First-principles data

We ran r2SCAN on an O atom (bonded to 1 In and 2 Ga; 3.49 Å from the defect) at interstitial H (charge -1; as a hydroxyl; nearest metals In at 2.6 Å, Zn at 2.6 Å, Ga at 2.7 Å, In at 2.7 Å and In at 2.7 Å) in InGaZnO4 (amorphous) (remark: not checked against measurements; a learned potential made the glass; metals trap two of the electrons, and in HSE06 such forms are almost never as stable as charge +1; without the cell's charged background, about 0.2 eV higher per unit of positive charge; with the core hole its sign may differ) and found that its O 1s binding energy shift in the initial-state approximation, relative to the O mean in the pristine film is -0.50 eV and its initial-state O 1s core-level binding energy shift relative to the same atom in the defect-free structure is -0.02 eV.